Calculated properties

transition-state theory on HSE06-D3(BJ)//r2SCAN+rVV10 run on H-terminated Si(110), reaction SnCl2(g) + H* → SnHCl2* (insertion in a surface bond) at a surface Si atom, periodic cell with a 1.25 nm² cross section (remark: not checked against measurements) finished: log_10 k(800 °C) for barrier crossing by the adsorbed reactant (k in s⁻¹) = 4.8, log_10 k(1000 °C) for barrier crossing by the adsorbed reactant (k in s⁻¹) = 6.0
transition-state theory on rev-vdW-DF2//r2SCAN+rVV10 run on α-cristobalite SiO2(101) with 2.4 OSiMe3 and 2.4 OH per nm², reaction O-H* + HfCl4 → O-HfCl3* + HCl (first ligand exchange), 1.63 nm² slab cell (remark: r2SCAN+rVV10 missed its lab check on barriers; the products lie above the transition state) finished: base-10 logarithm of the rate constant (s⁻¹) at 300 °C, with the adsorbed state as the initial state = 8.4, base-10 logarithm of the rate constant (s⁻¹) at 400 °C, with the adsorbed state as the initial state = 9.0